| Crystal | System | Theory | Clamped-ion piezoelectric constant e33 [C/m²] | Internal-strain part of the piezoelectric constant e33 [C/m²] | Clamped-ion elastic constant C33 [GPa] |
|---|---|---|---|---|---|
| Pca2₁ ZrO2 with an uncompensated oxygen-vacancy concentration of 3.12% of the O sublattice | (001) film at 0% biaxial strain, Zr32O62 cell, single domain, axis 1 the long one and 3 along the polarization as counted from fluorite | r2SCAN+rVV10 | 0.67 | -2.70 | 403 |
| polar Pca2₁ Hf0.5Zr0.5O2 containing Sr on 9.38% of cation sites together with compensating O-site vacancies on 4.69% of O sites | stress-free, one quasi-random Zr15Hf14Sr3O61 cell, single domain, axis 1 the long one and 3 along the polarization as counted from fluorite | r2SCAN+rVV10 | 0.47 | -1.74 | 407 |
| polar Pca2₁ Hf0.5Zr0.5O2 containing La on 6.25% of cation sites together with compensating O-site vacancies on 1.56% of O sites | stress-free, one quasi-random Hf15Zr15La2O63 cell, single domain, axis 1 the long one and 3 along the polarization as counted from fluorite | r2SCAN+rVV10 | 0.60 | -2.13 | 421 |
| polar orthorhombic (Pca21) Hf0.5Zr0.5O2 with Zn on 3.12% of the cation sites and compensating vacancies on 1.56% of the O sites | (111) film at -2% biaxial strain, one quasi-random Zr16Hf15ZnO63 cell, single domain, axis 1 the long one and 3 along the polarization as counted from fluorite | r2SCAN+rVV10 | 0.60 | -2.52 | 451 |